Computed values

Cs2SnPbI6 (P4/m) by PBE -> energy of mixing from CsSnI3 and CsPbI3 in the P4/mbm structure 0.740 meV/atom